First-principles data

Calculations on gaseous C2F5CH2OH (name: 2,2,3,3,3-pentafluoro-1-propanol) with binary-encounter-Bethe (BEB) theory on Hartree-Fock orbitals with an ωB97M-V threshold (remark: not checked against measurements) yield a Maxwellian-averaged ionization rate coefficient at an electron temperature of 2 eV of 3.8e-17 m³/s, a Maxwellian-averaged ionization rate coefficient at an electron temperature of 3 eV of 4.8e-16 m³/s, a Maxwellian-averaged ionization rate coefficient at an electron temperature of 5 eV of 5e-15 m³/s and a Maxwellian-averaged ionization rate coefficient at an electron temperature of 10 eV of 4.1e-14 m³/s.

With binary-encounter-Bethe (BEB) theory on Hartree-Fock orbitals with an ωB97M-V threshold, we obtain for gaseous Mg(OH) (name: hydroxomagnesium) (remark: not checked against measurements) a Maxwellian-averaged ionization rate coefficient at an electron temperature of 2 eV of 7.6e-16 m³/s, a Maxwellian-averaged ionization rate coefficient at an electron temperature of 3 eV of 3.6e-15 m³/s, a Maxwellian-averaged ionization rate coefficient at an electron temperature of 5 eV of 1.5e-14 m³/s and a Maxwellian-averaged ionization rate coefficient at an electron temperature of 10 eV of 5.1e-14 m³/s.